compound; space group; case; method; remark; result
baddeleyite-type HfO₂; -; Ba incorporated on the Hf sublattice paired with C incorporated on the O sublattice (BaHf–CO); DFT-r2SCAN; "the host may rearrange around Ba_Hf–C_O(+4); Ba_Hf–C_O(+4) may not be converged; the host may rearrange around C_O(+6); C_O(+6) may not be converged"; pairing energy for Ba_Hf²⁻ + C_O⁶⁺ -> (Ba_Hf–C_O)⁴⁺ (positive means attraction) 4.27 eV
monoclinic Li₄Ba₃Sn₈; No. 12; -; r²SCAN + SOC; The undoped crystal's own electrons and holes change the coefficient by 10 μV/K or more up to 10²⁰ per cm³ at 300 K, up to 10²¹ at 600 K and up to 10²¹ at 900 K, and the second set's often at heavier doping and lower temperature too. Those values, of which some even have their sign reversed, hang on the overlap, and on giving electrons and holes the same relaxation time. r2SCAN can close a real gap. HSE06 gives these bands no gap; "Seebeck coefficient at zero doping and 300 K with 1/τ(E) ∝ DOS(E) -6 uV/K; Seebeck coefficient at zero doping and 600 K with 1/τ(E) ∝ DOS(E) -14 uV/K; Seebeck coefficient at zero doping and 900 K with 1/τ(E) ∝ DOS(E) -20 uV/K"
orthorhombic Y₃Mg₂Ir₂PtZn; No. 38; 193Ir Mössbauer spectroscopy; DFT-r2SCAN; -; "Ir quadrupole splitting 2.87 mm/s; iridium electric field gradient (Vzz) 17.9 ×10²¹ V/m²; EFG asymmetry (Ir) 0.50"
cubic SiC; No. 216; vacancy-mediated Te diffusion on the Si sublattice, 3C, neutral charge state; DFT-r2SCAN; "With closed shells: r2SCAN's barrier changed by +0.47 eV from the smaller supercell to the larger, so it may not be converged in the cell's size; only the highest hops were relaxed with spin polarisation"; migration energy barrier E_mig (for transport at least along [1 0 0]) 5.20 eV
monoclinic InGa₂N₃; No. 9; -; DFT-r2SCAN; -; "powder SHG coefficient 2.96 pm/V; maximum SHG coefficient d for parallel pump and harmonic polarizations 4.61 pm/V; Miller's delta 0.019 pm/V"
monoclinic Li₆Ho(BO₃)₃; No. 14; Ho on the Li site (HoLi), Wyckoff position 4e (0.43, 0.0, 0.32), at the chemical potential limit most favorable to the defect; r²SCAN with HSE06 band edges; further charges may be stable; charge-state +1 formation energy (EF at the VB maximum) -0.47 eV
tetragonal MgIr₂B₂; No. 139; -; DFT-r2SCAN; -; "Ir quadrupolar coupling constant CQ (absolute value) 687 MHz; Ir NQR frequency ν_NQR (highest line) 344 MHz"
tetragonal YSbTe; No. 129; -; r²SCAN+rVV10; -; hull distance 0.0 meV atom⁻¹
orthorhombic BaNiO₂; No. 63; Y incorporated on the Ba sublattice (YBa), under the most favorable growth conditions for the defect; r²SCAN with HSE06 band edges; further charges may be stable; formation energy with the Fermi level at midgap 1.93 eV
orthorhombic Ni₃Ir₂Ga₃; No. 65; -; DFT-r2SCAN; -; "iridium electric field gradient (Vzz) -13.6 ×10²¹ V/m²; EFG asymmetry (Ir) 0.24; Ir quadrupolar coupling constant CQ (absolute value) 268 MHz; Ir NQR frequency ν_NQR (highest line) 135 MHz"
ferroelectric orthorhombic ZrO₂; -; Mn at an interstitial site (Mnᵢ); r²SCAN with HSE06 band edges; -; "trap level Et − Ev (0/1−) 4.21 eV; trap depth Ec − Et (0/1−) 1.28 eV; trap level Et − Ev (1−/2−) 4.99 eV; trap depth Ec − Et (1−/2−) 0.50 eV"
tetragonal TiNiPtGa; No. 119; -; r²SCAN + SOC; -; "magnetocrystalline anisotropy K 0.41 MJ/m³; magnetocrystalline energy 0.14 meV per magnetic atom; anisotropy field Ba 4.9 T; magnetic hardness parameter 3.40; theoretical maximum energy product 9 kJ/m³"